HSE run on Y3ScSb3Te (Amm2) finished: N(E) within ~0.4 eV of EF = 0.242 states/eV per atom
DFT-LDA run on Ti2AgAl5 (P4/mmm), Ge substituting for Al (next to 8 Al and 4 Ti), 1 in 20 finished: N(E) within ~0.4 eV of EF = 0.457 states/eV per atom